Calculated properties

ωB97M-V//ωB97X-D3(BJ) predicts that the gas-phase ion-pair formation e⁻ + Hf(NMe2)4 → Hf(NMe2)3⁺ + NMe2⁻ + e⁻ (remark: not checked against measurements) has a thermochemical reaction threshold ΔE(0 K) of 8.92 eV.
r2SCAN+rVV10 gives the band of the antisymmetric N-H stretch of weakly hydrogen-bonded NH2 bonded to Si (5 modes per cell) at the reacting site before the step N-H* + Hf(NMe2)4 → N-Hf(NMe2)3* + HNMe2 on β-Si<sub>3</sub>N<sub>4</sub>(0001) with 6.0 NH<sub>2</sub>/nm² and 6.0 NH/nm² (in-plane cell area of 1.5 nm²) an average length of the stretching bonds of 1.011 angstrom, a Cartesian interatomic force constant along the bond of 41.8 eV/Å² and a H···N hydrogen bond distance of 2.24 angstrom.
HSE06 on r2SCAN geometries predicts that an O atom (bonded to 3 Ga at 1.87 to 1.92 Å) in non-crystalline Ga<sub>2</sub>O<sub>3</sub> (pristine, quenched model 2) (remark: such values missed their lab check; a learned potential made the glass) has a ¹⁷O quadrupolar coupling constant C_Q of 6.00 MHz.
DFT-r2SCAN predicts that the single-layer Shockley stacking fault, (4,2) in Zhdanov's notation, in the (0001) plane of silicon carbide in P6<sub>3</sub>mc (polytype 6H, Zhdanov numbers along the outward normal of the Si face, biaxially compressed by 2% in-plane) has an excess volume per unit fault area, ΔV/A of 0.00 angstrom and a fault-induced potential step ΔV (electron potential energy), crossing towards the cation face of 0.000 eV.
DFT-r2SCAN predicts that an O atom (of a hydroxyl; neighbours Zn at 2.05 Å (which has 5 O), In at 2.24 Å (6 O), Zn at 2.24 Å (4 O); H at 0.972 Å; 0.97 Å from the defect) at interstitial H (charge -1; as a hydroxyl; nearest metals Zn at 2.5 Å, In at 2.6 Å, Zn at 2.6 Å, Zn at 2.9 Å and Zn at 3.0 Å) in amorphous In-Ga-Zn oxide (In:Ga:Zn = 1:1:2) (remark: not checked against measurements; a learned potential made the glass; it may ionize in a larger cell; metals trap two of the electrons, and in HSE06 such forms are almost never as stable as charge +1; includes a lasting rearrangement of the glass; without the cell's charged background, about 0.2 eV higher per unit of positive charge; with the core hole its sign may differ) has an initial-state contribution to the O 1s binding energy shift from the average over O atoms in the defect-free film of 0.56 eV and an O 1s binding energy shift in the initial-state approximation, relative to the same atom without the defect of 0.41 eV.
PBE0-D3(BJ)//ωB97X-D3(BJ) predicts that the gas-phase dissociation SiH2(OSiH3) → SiH(OSiH3) + H (remark: not checked against measurements) has a bond dissociation energy (BDE) at 0 K of 2.51 eV.
DFT-HSE06 predicts that an Ag interstitial in alpha-quartz silica in P3<sub>2</sub>21 (charge 0, spin 1/2, about C2 symmetry, nucleus: O with 2 Si at 1.61 Å, 3.38 Å from the atom with the most spin, mean of 2 alike) (remark: this charge is never the stable one) has a spin-up minus spin-down p occupation in the atom's PAW sphere of 0.003 electrons.
r2SCAN+rVV10 predicts that SiMe3(NMe2) adsorbed on chlorinated rutile TiO2(110), with 2.6 terminal Cl and 2.6 bridging Cl per nm² (non-dissociative adsorption, θ = 0.87 nm⁻²) (remark: the gap nearly closes, so it's sensitive to the cell and method) has a net Bader charge of the adsorbate of 0.21 e and a VL shift upon adsorption of -0.82 eV.
r2SCAN+rVV10 gives (Be, W) co-doped anatase TiO<sub>2</sub> (1 Be_Ti + 1 W_Ti in 8 f.u.) (most stable of the configurations tested, unstressed, P1 space group, axes in the ideal anatase setting with a ≤ b) (remark: not checked against measurements; the cell is polar, so this may be a frozen ferroelectric's response; includes local shifts around the defects) an ionic polarization calculated from formal charges of 12.9 μC/cm2.
DFT-r2SCAN predicts that rhenium on the rhodium sublattice at the γ<sub>us</sub> configuration for (111) slip by 1/6[11-2] in rhodium in Fm-3m has a Bader charge of Re at the site nearest the fault plane of 0.64 e, a nearest-neighbor distance of Re on the site nearest the fault plane of 2.622 angstrom, a Q<sub>Bader</sub>(Re), far from the fault of 0.65 e, a shortest bond length of Re in the bulk-like region away from the fault of 2.662 angstrom and a relaxation volume far from the fault of 0.7 Å³.
transition-state theory on rev-vdW-DF2//r2SCAN+rVV10 predicts that the etch step *MoF3 + *F → MoF4(g) (the Mo is an adatom, and takes F from the terrace) on Mo(110) with 3.6 F/nm² on the terrace (surface area of 1.12 nm² per cell) (remark: not checked against measurements; a structure isn't fully relaxed; the products lie above the transition state) has a log10 of the barrier-crossing rate constant in s⁻¹ at 25 °C of 6.3, a log10 of the barrier-crossing rate constant in s⁻¹ at 250 °C of 9.1 and a log10 of the barrier-crossing rate constant in s⁻¹ at 600 °C of 10.6.
transition-state theory with Eckart tunneling on PW6B95-D3(BJ)//ωB97X-D3(BJ) predicts that the gas-phase ligand exchange Si(CH3)3(N(CH3)2) + SiH3N(CH3)2 → Si(CH3)2(N(CH3)2)2 + SiH3CH3 (remark: not checked against measurements) has a log₁₀ of the second-order rate constant (cm³ molecule⁻¹ s⁻¹) in the infinite-pressure limit at 100 °C of -46.2, a log₁₀ of the second-order rate constant (cm³ molecule⁻¹ s⁻¹) in the infinite-pressure limit at 200 °C of -40.3, a log₁₀ of the second-order rate constant (cm³ molecule⁻¹ s⁻¹) in the infinite-pressure limit at 300 °C of -36.3 and a log₁₀ of the second-order rate constant (cm³ molecule⁻¹ s⁻¹) in the infinite-pressure limit at 400 °C of -33.5.
DFT-r2SCAN gives an In atom (neighbours O at 2.09, 2.12, 2.14, 2.24, 2.28 and 2.60 Å; nearest metal Zn at 3.12 Å) in amorphous InGaZnO4 (defect-free, quenched sample 2) (remark: not checked against measurements; a learned potential made the glass) an initial-state contribution to the In 1s binding energy shift from the average over In atoms in the defect-free film of -0.19 eV.
DFT (LDA) predicts that the wurtzite polymorph of Zn<sub>0.67</sub>Mg<sub>0.33</sub>O missing 6.25% of its lattice oxygen with the resulting vacancies uncompensated (zero pressure, one Zn<sub>32</sub>Mg<sub>16</sub>O<sub>45</sub> SQS, single-domain state) (remark: the same calculation in r2SCAN+rVV10 missed its lab check) has a d33 of 14.4 pm/V, a d31 of -6.4 pm/V, a d15 of -8.9 pm/V and a d33,f piezo coefficient of a clamped thin film (c-axis direction) of 7.51 pm/V.
ωB97M(2) with measured sublimation enthalpies and rev-vdW-DF2's formation energy of the solid gives the reaction Ta((CH3)3CN)(N(CH3)2)3(g) + 3 [Al(CH3)2Cl]2(g) → Al3Ta(s) + 3 Al(CH3)Cl2(g) + CH3C(CH2)CH3(g) + 3 CH3NCH2(g) + 3/2 C2H4(g) + HCN(g) + 2 H2(g) + 5 CH4(g) (remark: the same calculation in ωB97M-V missed its lab check) an enthalpy of reaction at 298 K of 8.90 eV.
r2SCAN+rVV10 gives the (010) 180° DW in polar Pca21-phase HfO<sub>2</sub> (with the tetragonal pattern reversed and the polar layers shifted by half a cell, at -3% biaxial strain across the polar axis) (remark: not checked against measurements) a calculated band gap (of a single domain, on the supercell's k-mesh) of 4.90 eV, a calculated band gap (with the walls, on the supercell's k-mesh) of 4.23 eV, a VBM energy measured from the VBM of a single domain of 0.54 eV and a CBM relative to the single-domain CBM of -0.13 eV.
r2SCAN+rVV10 gives the band of the Ge-Si stretch of SiH bonded to Ge and two Si (mixed with the motion of the slab's own bonds; one mode per cell) at the reacting site after the step SiH2* → SiH* + H* (bridging neighbouring atoms of two dimers in one row (Si and Ge)) on otherwise pristine 2×1-reconstructed silicon (001) surface (in-plane cell area of 2.4 nm²) (remark: the product may have lower forms) an average length of the stretching bonds of 2.408 angstrom and a Cartesian interatomic force constant along the bond of 6.0 eV/Å².
r2SCAN+rVV10 gives the reaction BH3(g) → BH2* + H* (dissociative adsorption; BH2 goes to the Ge atom and H to the Si atom) at the two atoms of one dimer (bare Si and bare Ge) on 2×1-reconstructed Si(001), otherwise H-terminated (A = 2.36 nm² per surface cell) (remark: other bonds change too) a formed B-Ge bond length in the final state (FS) of 1.99 angstrom and a formed H-Si bond length in the final state (FS) of 1.50 angstrom.
DFT-PBEsol predicts that a 3-atom Ru cluster on Pt(111) (unreacted with the surface) (remark: the same calculation in r2SCAN+rVV10 missed its lab check; the heaped form may be barely stable, or a saddle; its magnetic state differs between methods) has an energy of the heaped or upright form less the flat-lying form of 1.48 eV.
HSE06 on r2SCAN geometries gives the intrinsic stacking fault on (111) in GaAs in F-43m (under 3% tensile strain along the plane's normal, counting the work against that constant stress) (remark: not checked against measurements) a planar fault energy of 35.0 mJ/m².
rev-vdW-DF2 gives Al(CH3)I adsorbed on Al-terminated γ-TiAl(110) (remark: this method missed its lab check) a reaction energy to form it from solid aluminum and gaseous CH<sub>4</sub>, HI and H<sub>2</sub> of -1.74 eV.
r2SCAN+rVV10 gives brookite TiO<sub>2</sub>:Ge (1 Ge_Ti in 8 f.u.) (fully relaxed, space group P1) (remark: not checked against measurements; the brookite cell's phonons weren't tested) a mean Ti–X distance (X = bonded atom) of 1.943 angstrom, an effective number of nearest neighbors around Ti of 5.8, a mean Ge–X distance (X = bonded atom) of 1.894 angstrom and an effective number of nearest neighbors around Ge of 6.
DFT-r2SCAN gives Si incorporated on the N sublattice in wurtzite gallium nitride (M<sub>tot</sub> = 1 μ_B at q = +2, M<sub>tot</sub> = 2 μ_B at q = +1, metastable state at q = +2) (remark: one charge is never the lowest (negative U); the same atoms are lower as another defect; such energies were too low in their lab check) a vertical emission energy for radiative electron capture at charge state +2 of 1.89 eV and an E<sub>opt</sub> (vertical), hole photoionization to the valence band from charge +2 of 0.48 eV.
PBE0-D4//rev-vdW-DF2 predicts that the sublimation Al6(C3H7N)6H6(s) → Al6(C3H7N)6H6(g) (C3H7N has SMILES CC(C)[N-2]) (P-1 phase, molecular solid, 4 formula units in each primitive cell) (remark: the same calculation in rev-vdW-DF2 missed its lab check on differences between like compounds) has a ΔE<sub>sub</sub> (static, no vibrations) of 126.2 kJ/mol, an estimated sublimation enthalpy ΔH<sub>sub</sub> at 298 K (static ΔE<sub>sub</sub> − 2RT) of 121.3 kJ/mol and a D4 vdW part of the vibrationless sublimation energy of 147.8 kJ/mol.